hybrid DFT (HSE06) run on Bi₃O₄F in C2/c finished: calculated direct gap E_g^dir = 3.59 eV, calculated energy gap including spin-orbit interaction = 3.28 eV, calculated smallest direct gap including spin–orbit coupling (SOC) = 3.28 eV
r²SCAN+rVV10 run on inverse perovskite La₃InO finished: ε_2 at 3 eV excluding the intraband (Drude) term = 6.3, ε_2 at 5 eV excluding the intraband (Drude) term = 6.6
DFT (r2SCAN) run on PbAs2O6 in P-31m finished: V_zz at the Pb nucleus = -16.1 ×10²¹ V/m², asymmetry parameter of the electric field gradient at Pb = 0.00, V_zz at the As nucleus = 1.28 ×10²¹ V/m², asymmetry parameter of the electric field gradient at As = 0.00, abs(C_Q) for As = 9.66 MHz, highest pure quadrupole resonance frequency of arsenic = 4.83 MHz
DFT (r2SCAN) run on Ca₂La in Cmcm finished: net magnetization = 0.084 T, P(E_F) = 21 %
DFT (r2SCAN) run on Ti₂PdSn in I4/mmm finished: lightness (L*) = 75, color coordinate a* = 0.00, b* = 2, chroma C* = 2
DFT (r2SCAN) run on Ca₄Co₂NiC₅ in C2/m finished: elastic modulus c46 = -2.2 GPa
r²SCAN+U run on VSb(PO₄)₂ in P2₁/m finished: average spin moment per V atom including induced moments = 2 μB
r²SCAN+rVV10 run on AgC2N2H4S in P-1 finished: elastic modulus c24 = -2.4 GPa, elastic modulus c25 = -2.2 GPa, elastic modulus c26 = -1.9 GPa, elastic modulus c34 = 2.2 GPa, elastic modulus c35 = -5.6 GPa, elastic modulus c36 = 1.9 GPa